| Compound | Space group | Case | Theory | Remark | Result |
|---|---|---|---|---|---|
| Mg<sub>2</sub>Hg<sub>4</sub>Se<sub>3</sub>S<sub>3</sub> | P1 | - | DFT-r2SCAN | - | E<sub>form</sub> -0.68 eV atom⁻¹ |
| Ba2EuCaMg2 | I4/mmm | - | AM05+U | not the ground state | electronic density of states near the Fermi level (within about 0.4 eV) 1.119 states/eV per atom; near-E<sub>F</sub> spin polarization 3.68 %; maximum atom-resolved spin moment 6.825 μ_B |
| Ca2BiBr | R-3m | on the lattice of Ca2BiI | HISS+SOC | - | theoretical band gap E<sub>g</sub> 0.72 eV |
| Al<sub>3</sub>N<sub>2</sub>P | Imm2 | -0.8% biaxial strain in the (001) plane | DFT-r2SCAN | - | a 3.296 Å; lattice parameter b 9.998 Å; length of lattice vector c 4.723 Å; volumetric mass density 2.985 g/cc; average nearest-neighbor distance 1.969 Å; d<sub>min</sub>(Al–first shell) 1.906 Å |
| Mg<sub>2</sub>Al | P6<sub>3</sub>/mmc | - | TM | - | average volume per atom 19.7 Å3/atom |
| YCuOSe | P4/nmm | - | LDA+U | - | direction-averaged hole mass m<sub>h</sub> (harmonic mean) 0.498 m_e |
| NaLaVO<sub>4</sub> | P4/nmm | -1.5% uniaxial strain along [001] | DFT-PBEsol | not the ground state | magnetic moment 0.11 μ_B/atom |
| Sc<sub>2</sub>AgF<sub>8</sub> | C2/m | - | DFT-r2SCAN | - | electronic density of states near the Fermi level (within about 0.4 eV) 0.209 states/eV per atom |
| LiBa4CuC2O10 | I-42m | +0.75% uniaxial strain along [100] | DFT-HSE06 | without LO-TO splitting | maximum zone-center phonon frequency (no LO-TO splitting) 1499 cm-1 |
| ScPt<sub>2</sub>Ni | P4/mmm | - | SevenNet-l3i5 (machine-learned potential) | - | bulk modulus B<sub>0</sub> 190 GPa |
| Sr2AuAl | R3m | - | PET-OMat-S (machine-learned potential) | - | elastic stiffness coefficient c<sub>44</sub> 6.64 GPa; Voigt-Reuss-Hill Poisson ratio ν<sub>VRH</sub> 0.301; polycrystalline longitudinal sound velocity 2.588 km s⁻¹; speed of sound (shear waves, polycrystal) 1.381 km s⁻¹; Debye temperature from elastic constants 139.4 K |
| ordered Ta<sub>0.75</sub>Nb<sub>0.25</sub>As | C2 | - | PET-OMat-S (machine-learned potential) | - | average volume per atom 17.7 Å3/atom |
| IrRh<sub>2</sub>Pt | I4/mmm | - | r2SCAN+SOC | - | electronic density of states near the Fermi level (within about 0.2 eV) 1.146 states/eV per atom; average v<sub>F</sub> 4.060 10⁵ m/s |
| GaAl<sub>2</sub>InPAs<sub>3</sub> | Pm | - | DFT-PBEsol | - | average volume per atom 23.3 Å3/atom |
| Pd<sub>5</sub>Pt | P4/mmm | - | DFT-PBEsol | - | theoretical band gap E<sub>g</sub> 0.00 eV |
| K<sub>3</sub>RbBeAs<sub>2</sub> | R3m | - | r2SCAN0 | - | theoretical direct band gap 2.442 eV |
| Sr<sub>2</sub>TeBr<sub>2</sub> | R-3m | +0.75% uniaxial strain along [0001] | DD-RSH-CAM | - | theoretical direct band gap 5.106 eV |
| SnGeS2 | Pm | - | DFT-HSE06 | - | theoretical direct band gap 1.146 eV |
| TiV<sub>2</sub>SiC<sub>4</sub> | Pmm2 | - | PET-MAD-S 1.6 (machine-learned potential) | - | Voigt–Reuss–Hill shear modulus 80.43 GPa; Hill Young's modulus E<sub>H</sub> 213.5 GPa; largest normal-mode wavenumber at the simulation cell's Brillouin-zone center 745.2 cm-1; energy of mixing ΔE<sub>mix</sub> (reference states: TiSi<sub>3</sub>C<sub>4</sub> and TiV<sub>3</sub>C<sub>4</sub>, both in space group Pmm2) 65.27 meV/atom; Voigt-Reuss-Hill Poisson ratio ν<sub>VRH</sub> 0.327; polycrystalline longitudinal sound velocity 8.801 km s⁻¹ |
| Mg<sub>2</sub>Y<sub>3</sub>Li | P4/mmm | - | DFT-PBEsol | - | E<sub>form</sub> -0.02 eV atom⁻¹ |
| Na<sub>2</sub>PH | I4mm | - | DFT-r2SCAN | - | E<sub>form</sub> -0.45 eV atom⁻¹ |
| Sr<sub>4</sub>MgAg | P4/mmm | - | AM05 | - | E<sub>form</sub> -0.07 eV atom⁻¹ |
| ScZn<sub>2</sub>SbSO<sub>5</sub> | P1 | - | DFT-r2SCAN | - | lowest Γ-point phonon frequency excluding acoustic modes (imaginary reported as negative) 90.16 cm-1; mean electronic dielectric constant ε<sub>∞</sub> 4.962; static refractive index n(0) averaged over directions 2.228 |
| NbW<sub>2</sub>TiC<sub>4</sub> | Cmm2 | - | DFT-r2SCAN | - | electronic density of states near the Fermi level (within about 0.2 eV) 0.644 states/eV per atom |